Calculated properties

## polar Pca2₁ phase of HfO2 with 6.25 cat.% Te, mechanically free, single Hf30Te2O64 SQS, monodomain, long axis as 1, polarization as 3, sign of P taken from the fluorite reference
HSE06 results
remark: not checked against measurements
C11: 357 GPa
C22: 393 GPa
C33: 391 GPa
C23: 125 GPa
C13: 104 GPa
C12: 139 GPa

## polar orthorhombic (Pca21) ZrO2 with Tb on 6.25% of the cation sites and compensating vacancies on 1.56% of the O sites, stress-free, one quasi-random Zr30Tb2O63 cell, single domain, axis 1 the long one and 3 along the polarization as counted from fluorite
LDA results
remark: not checked against measurements
C11: 369 GPa
C22: 388 GPa
C33: 386 GPa
C23: 141 GPa
C13: 134 GPa
C12: 165 GPa

## layer-ordered wurtzite GaN with Sc on 41.7% of cation sites, all in every second (0001) cation layer, no applied stress or strain, Ga28Sc20N48 cell, mono-domain
r²SCAN+rVV10 results
remark: not checked against measurements
C11: 277 GPa
C12: 128 GPa
C13: 122 GPa
C33: 232 GPa
C44: 61 GPa

## wurtzite AlN with Be on 4.17% of the cation sites and O on 4.17% of the anion sites, stress-free, one quasi-random Al46Be2N46O2 cell, single domain
HSE06 results
remark: not checked against measurements
C11: 391 GPa
C12: 134 GPa
C13: 107 GPa
C33: 376 GPa
C44: 120 GPa

## polar orthorhombic (Pca21) ZrO2 with Ce on 12.5% of the cation sites, with the dopants filling adjacent cation planes in turn, normal to the polar phase's c axis, stress-free, Zr28Ce4O64 cell, single domain, axis 1 the long one and 3 along the polarization as counted from fluorite
r2SCAN results
remark: not checked against measurements
C11: 323 GPa
C22: 378 GPa
C33: 374 GPa
C23: 131 GPa
C13: 103 GPa
C12: 132 GPa

## ZrO2, polar orthorhombic Pca21 structure, O sublattice 4.69% vacant with no charge compensation, fully relaxed Zr32O61 supercell, single-domain, x_1 along the long axis and x_3 along P, with P referenced to fluorite
LDA results
remark: not checked against measurements
C11: 384 GPa
C22: 362 GPa
C33: 300 GPa
C23: 117 GPa
C13: 122 GPa
C12: 166 GPa

## polar orthorhombic (Pca21) Hf0.5Zr0.5O2 with Ga on 12.5% of the cation sites and Ta on 12.5% of the cation sites, stress-free, one quasi-random Hf12Zr12Ga4Ta4O64 cell, single domain, axis 1 the long one and 3 along the polarization as counted from fluorite
r²SCAN+rVV10 results
remark: not checked against measurements
C11: 256 GPa
C22: 360 GPa
C33: 377 GPa
C23: 121 GPa
C13: 67 GPa
C12: 88 GPa

## Li/V co-substituted wurtzite AlN with cation-site fractions of 16.7% Li and 16.7% V, zero external stress, random alloy modelled by one Al32Li8V8N48 SQS, no domain walls
HSE06 results
remark: not checked against measurements; only r2SCAN+rVV10 found the lowest electronic state
C11: 295 GPa
C12: 120 GPa
C13: 94 GPa
C33: 172 GPa
C44: 92 GPa

## polar orthorhombic (Pca21) ZrO2 with Ta on 3.12% of the cation sites and N on 1.56% of the anion sites, mechanically free, single Zr31TaO63N SQS, monodomain, long axis as 1, polarization as 3, sign of P taken from the fluorite reference
LDA results
remark: not checked against measurements
C11: 405 GPa
C22: 396 GPa
C33: 379 GPa
C23: 135 GPa
C13: 129 GPa
C12: 166 GPa

## polar orthorhombic (Pca21) Hf0.5Zr0.5O2 with Ba on 3.12% of the cation sites and compensating vacancies on 1.56% of the O sites, stress-free, one quasi-random Zr16Hf15BaO63 cell, single domain, axis 1 the long one and 3 along the polarization as counted from fluorite
PBEsol results
remark: not checked against measurements
C11: 357 GPa
C22: 351 GPa
C33: 353 GPa
C23: 117 GPa
C13: 109 GPa
C12: 137 GPa

## w-Zn0.67Mg0.33O:Be with Be at 16.7% of cation sites, zero external stress, random alloy modelled by one Zn24Mg16Be8O48 SQS, no domain walls
r²SCAN+rVV10 results
remark: not checked against measurements
C11: 225 GPa
C12: 123 GPa
C13: 111 GPa
C33: 211 GPa
C44: 52 GPa

## AlN (wurtzite), Si content 6.25% of cation sites, compensating cation vacancies 2.08% of cation sites, (0001) film, -2% epitaxial strain, one Al44Si3N48 SQS supercell, single-domain state
r²SCAN+rVV10 results
remark: not checked against measurements
C11: 436 GPa
C12: 166 GPa
C13: 107 GPa
C33: 431 GPa
C44: 111 GPa

## Zr-doped o-HfO2 (Pca2₁) at 50% of the cation sites, with the dopants layered in successive adjacent cation planes perpendicular to b, fully relaxed Hf16Zr16O64 supercell, single-domain, x_1 along the long axis and x_3 along P, with P referenced to fluorite
r²SCAN+rVV10 results
remark: not checked against measurements
C11: 396 GPa
C22: 405 GPa
C33: 392 GPa
C23: 131 GPa
C13: 116 GPa
C12: 154 GPa

## w-GaN:Y with Y at 16.7% of cation sites, (0001) film, +2% epitaxial strain, one Ga40Y8N48 SQS supercell, single-domain state
PBEsol results
remark: not checked against measurements
C11: 253 GPa
C12: 107 GPa
C13: 100 GPa
C33: 240 GPa
C44: 79 GPa

## w-GaN:Y with Y at 8.33% of cation sites, (0001) film, -3% epitaxial strain, one Ga44Y4N48 SQS supercell, single-domain state
r2SCAN results
remark: not checked against measurements
C11: 357 GPa
C12: 167 GPa
C13: 122 GPa
C33: 388 GPa
C44: 76 GPa

## w-AlN:Gd with Gd at 33.3% of cation sites, (0001) film, 0% epitaxial strain, one Al32Gd16N48 SQS supercell, single-domain state
LDA results
remark: not checked against measurements
C11: 245 GPa
C12: 132 GPa
C13: 124 GPa
C33: 230 GPa
C44: 66 GPa

## wurtzite Al0.67Sc0.33N with Y on 8.33% of the cation sites, (0001) film at +3% biaxial strain, one quasi-random Al28Sc16Y4N48 cell, single domain
r2SCAN results
remark: not checked against measurements
C11: 257 GPa
C12: 131 GPa
C13: 126 GPa
C33: 138 GPa
C44: 117 GPa

## w-Al0.75Sc0.25N:B with B at 8.33% of cation sites, (0001) film, -2% epitaxial strain, one Al32Sc12B4N48 SQS supercell, single-domain state
PBEsol results
remark: not checked against measurements
C11: 300 GPa
C12: 149 GPa
C13: 122 GPa
C33: 268 GPa
C44: 80 GPa

## Mg/Zr co-substituted wurtzite AlN with cation-site fractions of 8.33% Mg and 8.33% Zr, (0001) film, +3% epitaxial strain, one Al40Mg4Zr4N48 SQS supercell, single-domain state
r²SCAN+rVV10 results
remark: not checked against measurements
C11: 311 GPa
C12: 108 GPa
C13: 114 GPa
C33: 215 GPa
C44: 122 GPa

## arsenic-substituted GaN in the wurtzite structure at an anion-site concentration of 2.08%, no applied stress or strain, Ga48N47As cell, mono-domain
r2SCAN results
remark: not checked against measurements
C11: 352 GPa
C12: 128 GPa
C13: 92 GPa
C33: 389 GPa
C44: 95 GPa

## polar orthorhombic (Pca21) Hf0.5Zr0.5O2 with Sr on 3.12% of the cation sites and compensating vacancies on 1.56% of the O sites, stress-free, one quasi-random Zr16Hf15SrO63 cell, single domain, axis 1 the long one and 3 along the polarization as counted from fluorite
r2SCAN results
remark: not checked against measurements
C11: 353 GPa
C22: 377 GPa
C33: 376 GPa
C23: 123 GPa
C13: 106 GPa
C12: 135 GPa

## polar orthorhombic (Pca21) HfO2 with Ba on 6.25% of the cation sites and compensating vacancies on 3.12% of the O sites, mechanically free, single Hf30Ba2O62 SQS, monodomain, long axis as 1, polarization as 3, sign of P taken from the fluorite reference
PBEsol results
remark: not checked against measurements
C11: 343 GPa
C22: 324 GPa
C33: 336 GPa
C23: 107 GPa
C13: 103 GPa
C12: 126 GPa

## polar o-HfO2 (Pca2_1) with a cation sublattice that is 6.25% Mo and 3.12% vacant, the vacancies compensating the Mo, mechanically free, single Hf29Mo2O64 SQS, monodomain, long axis as 1, polarization as 3, sign of P taken from the fluorite reference
PBEsol results
remark: not checked against measurements
C11: 324 GPa
C22: 350 GPa
C33: 341 GPa
C23: 114 GPa
C13: 94 GPa
C12: 124 GPa

## wurtzite AlN with Ca on 16.7% of the cation sites and Ti on 16.7% of the cation sites, (0001) film at -1% biaxial strain, one quasi-random Al32Ca8Ti8N48 cell, single domain
r2SCAN results
remark: not checked against measurements
C11: 297 GPa
C12: 139 GPa
C13: 114 GPa
C33: 261 GPa
C44: 80 GPa

## polar orthorhombic (Pca21) ZrO2 with Y on 6.25% of the cation sites and compensating vacancies on 1.56% of the O sites, with the dopants filling adjacent cation planes in turn, normal to the polar phase's b axis, stress-free, Zr30Y2O63 cell, single domain, axis 1 the long one and 3 along the polarization as counted from fluorite
LDA results
remark: not checked against measurements
C11: 383 GPa
C22: 379 GPa
C33: 363 GPa
C23: 128 GPa
C13: 127 GPa
C12: 160 GPa

## polar orthorhombic (Pca21) HfO2 with Gd on 12.5% of the cation sites and compensating vacancies on 3.12% of the O sites, (001) film, 0% biaxial strain, Hf28Gd4O62 SQS cell, single domain, axis 1 = long axis, axis 3 ∥ P (fluorite reference)
PBEsol results
remark: not checked against measurements
C11: 326 GPa
C22: 364 GPa
C33: 368 GPa
C23: 129 GPa
C13: 114 GPa
C12: 142 GPa

## Y,Sc-codoped polar orthorhombic (Pca2_1) HfO2 with Y on 3.12% and Sc on 3.12% of the cation sites and compensating vacancies on 1.56% of the O sites, mechanically free, single Hf30YScO63 SQS, monodomain, long axis as 1, polarization as 3, sign of P taken from the fluorite reference
HSE06 results
remark: not checked against measurements
C11: 365 GPa
C22: 406 GPa
C33: 407 GPa
C23: 132 GPa
C13: 107 GPa
C12: 141 GPa

## HfO2 (polar orthorhombic, No. 29) doped with Y and Ta on 6.25% and 6.25% of the cation sites respectively, (001) film, 0% biaxial strain, Hf28Y2Ta2O64 SQS cell, single domain, axis 1 = long axis, axis 3 ∥ P (fluorite reference)
PBEsol results
remark: not checked against measurements
C11: 379 GPa
C22: 391 GPa
C33: 380 GPa
C23: 130 GPa
C13: 117 GPa
C12: 149 GPa

## polar HfO2 (Pca2_1, No. 29) with 12.5% La occupancy of the cation positions, the dopants grouped on adjoining sites and 3.12% of the O positions left empty to compensate, fully relaxed Hf28La4O62 supercell, single-domain, x_1 along the long axis and x_3 along P, with P referenced to fluorite
r²SCAN+rVV10 results
remark: not checked against measurements; the polar phase is strongly distorted
C11: 338 GPa
C22: 372 GPa
C33: 379 GPa
C23: 139 GPa
C13: 125 GPa
C12: 139 GPa

## w-GaN:Sc with Sc at 16.7% of cation sites, zero external stress, random alloy modelled by one Ga40Sc8N48 SQS, no domain walls
LDA results
remark: not checked against measurements
C11: 319 GPa
C12: 144 GPa
C13: 120 GPa
C33: 312 GPa
C44: 83 GPa

## polar orthorhombic (Pca21) HfO2 with La on 3.12% of the cation sites and F on 1.56% of the anion sites, stress-free, one quasi-random Hf31LaO63F cell, single domain, axis 1 the long one and 3 along the polarization as counted from fluorite
r²SCAN+rVV10 results
remark: not checked against measurements
C11: 396 GPa
C22: 406 GPa
C33: 390 GPa
C23: 134 GPa
C13: 117 GPa
C12: 156 GPa

## Ga,Sc-codoped polar orthorhombic (Pca2_1) ZrO2 with Ga on 3.12% and Sc on 3.12% of the cation sites and compensating vacancies on 1.56% of the O sites, mechanically free, single Zr30GaScO63 SQS, monodomain, long axis as 1, polarization as 3, sign of P taken from the fluorite reference
r²SCAN+rVV10 results
remark: not checked against measurements
C11: 347 GPa
C22: 381 GPa
C33: 381 GPa
C23: 128 GPa
C13: 106 GPa
C12: 139 GPa